First-principles data

V3Mn2Co in P4/mmm was studied in DFT (LDA), where its net spin moment equals 0.24 Bohr magnetons per atom.